First-principles data

| formula | symmetry | system | theory | gold–phosphorus distance for the 4 closest phosphorus neighbors [Å] | Au–P stretching force constant for the 4 nearest P neighbors [eV/Å²] |
|---|---|---|---|---|---|
| zincblende indium phosphide | F-43m | substitutional gold on the indium site (Au_In), defect charge of -2 | DFT (r2SCAN) | 2.44 | 3.4 |